Computed values

Task: estimate the r²SCAN on HSE06 geometries result for the Cd–Sc complex (Cd_Ga–Sc_Ga) in GaN (charge 0, spin 1/2, about Cs symmetry, nucleus: Ga with 4 N at 1.94 to 1.95 Å, 4.37 Å from the atom with the most spin, mean of 2 alike).
Answer: e²qQ/h for ⁶⁹Ga 2.48 MHz and local spin population from Voronoi analysis 0.000 electrons